Simulation summary

* C (Fd-3m), Mn on C's site, charge 0, spin 1/2, about D2d symmetry, nucleus: C with 4 C at 1.51 to 1.55 Å, 2.56 Å from the atom with the most spin, mean of 8 alike: r2SCAN on HSE06 geometries (remark: in a test radical the isotropic part was over 25% off the all-electron value) isotropic ¹³C hyperfine coupling constant 4.76 MHz, dipolar ¹³C hyperfine coupling constant T (A∥ = a_iso + 2T) 1.40 MHz